Simulation summary

Crystal & Space group & System & Method & Remark & Result \\
\hline
GeSi3O8 & Cmmm & - & r2SCAN meta-GGA & - & cell parameter a 5.970 Å; b-axis length 6.020 Å; c-axis length 5.454 Å \\
PbSnO2 & Pmm2, No. 25 & atomically thin sheet, 1 layer & rVV10 & doubtful & electron affinity (EA) 2.75 eV \\
α-Sn & - & (1 1 0) slab, 6.9 Å film, hydrogen-capped & DFT (PBEsol) & - & electron affinity (EA) 3.84 eV \\
Cd2AsBr & P3m1 & - & HSE06 hybrid DFT & - & calculated energy band gap 0.00 eV \\